Computed values

crystal	symmetry	system	functional	²⁷Al C_Q [MHz]	Voronoi spin population of the atom [electrons]
wurtzite AlN	P63mc	B on Al's site next to Si on Al's site, charge 0, spin 1/2, about C1 symmetry, nucleus: Al with 4 N at 1.89 to 1.94 Å, 3.09 Å from the atom with the most spin	PBEsol on HSE06 geometries	-2.27	0.018